Compound  Case  Method  Remark  Result
extra Cu atom at an interstitial site near the SiO2/Si3N4 interface  0.5 Å into the amorphous SiO2 from interface 2, bonded to 2 N + 2 O at charge +2, bonded to 1 N + 1 O + 2 Si at charge -1  HISS  one site in one model; not converged with the cell's size; its depth differs with its charge; the same calculation in HSE06 missed its lab check  effective electron correlation energy, U_eff, of the defect in charge state 0 -0.84 eV
self-trapped holes (a peroxide at charge +2) in amorphous In-Ga-Zn oxide (In:Ga:Zn = 2:1:2)  on atoms within a few Å of an O site at the top of the valence band, originally bonded to Zn at 1.91 Å, Zn at 1.95 Å, In at 2.04 Å, Zn at 2.22 Å  r2SCAN  a learned potential made the glass; not checked against measurements, and a related check on crystals missed; a single hole may be bound too weakly; one site in one model; the holes would rather be in the valence band  effective U parameter (correlation energy) -0.05 eV
an O vacancy near the interface of amorphous ZrO2 on amorphous SiO2  0.3 Å into the amorphous SiO2 from interface 2, at a site bonded to 1 Si + 2 Zr  TASK  one site in one model; includes a wider rearrangement of the stack; the same calculation in HSE06 missed its lab check  effective electron correlation energy, U_eff, of the defect in charge state +1 -2.34 eV
near-interface carbon interstitial in SiO2/4H-SiC(1-100)  1.2 Å into the amorphous SiO2 from interface 2, bonded to 1 C + 3 Si at charge +2, bonded to 4 Si at charge -2  TASK  one site in one model; includes a wider rearrangement of the stack; the defect moves or rebonds away from this site; not converged with the cell's size; the same calculation in HSE06 missed its lab check  effective electron correlation energy, U_eff, of the defect in charge state 0 0.42 eV; effective electron correlation energy, U_eff, of the defect in charge state -1 1.51 eV
Zn-for-Si substitution near the interface of a-SiO2 capping a-InGaZnO4 (model 2)  1.6 Å into the amorphous SiO2 from interface 2, at a site bonded to 4 O  TASK  one site in one model; includes a wider rearrangement of the stack; involves a charge at which the stack's own anions bond to each other; not converged with the cell's size; the same calculation in HSE06 missed its lab check  effective electron correlation energy, U_eff, of the defect in charge state +1 0.90 eV; effective electron correlation energy, U_eff, of the defect in charge state 0 0.43 eV
Al vacancy near the heterointerface of Al0.25Ga0.75N grown pseudomorphically on GaN(0001)  3.5 Å into the Al0.25Ga0.75N from interface 2, the N face, (000-1), of GaN against Al0.25Ga0.75N, at a site bonded to 4 N  r2SCAN  one site in one model; the same calculation in HSE06 missed its lab check  effective electron correlation energy, U_eff, of the defect in charge state -1 0.39 eV; effective electron correlation energy, U_eff, of the defect in charge state -2 0.38 eV
near-interfacial O_i defect in an a-HfO2/a-InGaZnO4 stack  5.5 Å into the amorphous HfO2 from interface 2, bonded to 2 Hf + 1 O at charge +2, bonded to 3 Hf at charge -2  TASK  one site in one model; the defect moves or rebonds away from this site; its depth differs with its charge; the same calculation in HSE06 missed its lab check  effective electron correlation energy, U_eff, of the defect in charge state +1 -0.25 eV; effective electron correlation energy, U_eff, of the defect in charge state 0 1.28 eV
Ga on Si's site near the interface of SiO2 on the polar faces of Al0.25Ga0.75N  1.2 Å into the amorphous SiO2 from interface 2, the N face, (000-1), of Al0.25Ga0.75N against SiO2, at a site bonded to 1 N + 3 O  HISS  one site in one model; includes a wider rearrangement of the stack; involves a charge at which the stack's own anions bond to each other; the same calculation in HSE06 missed its lab check  effective electron correlation energy, U_eff, of the defect in charge state 0 -1.45 eV
near-interfacial O_i defect in an a-HfO2/a-In3GaZn2O8 stack  5.1 Å into the amorphous HfO2 from interface 1, bonded to 2 Hf + 1 O at charge 0, bonded to 3 Hf at charge -2  HISS  one site in one model; includes a wider rearrangement of the stack; the same calculation in HSE06 missed its lab check  effective electron correlation energy, U_eff, of the defect in charge state -1 -0.49 eV
interstitial H in the near-interface region of a pseudomorphic In0.5Ga0.5P/GaAs(001) heterostructure  5.3 Å into the In0.5Ga0.5P from interface 1, bonded to 1 P at charge +1, bonded to 1 Ga at charge -1  HISS  one site in one model; its depth differs with its charge; the same calculation in HSE06 missed its lab check  effective electron correlation energy, U_eff, of the defect in charge state 0 -0.87 eV
In vacancy near the Al2O3/cation-terminated In0.5Ga0.5As(001) interface  0.3 Å into the In0.5Ga0.5As from interface 2, the lower cation-terminated (001) face of In0.5Ga0.5As against Al2O3, at a site bonded to 2 As + 3 O  TASK  one site in one model; includes a wider rearrangement of the stack; not converged with the cell's size; the same calculation in HSE06 missed its lab check  effective electron correlation energy, U_eff, of the defect in charge state -1 1.60 eV; effective electron correlation energy, U_eff, of the defect in charge state -2 -0.51 eV
O monovacancy near the interface of HfO2-capped, Ga-terminated GaAs(001)  0.4 Å into the amorphous HfO2 from interface 2, the lower cation-terminated (001) face of GaAs against HfO2, at a site bonded to 2 Ga + 1 Hf  r2SCAN  one site in one model; the same calculation in HSE06 missed its lab check  effective electron correlation energy, U_eff, of the defect in charge state 0 1.88 eV; effective electron correlation energy, U_eff, of the defect in charge state -1 -0.08 eV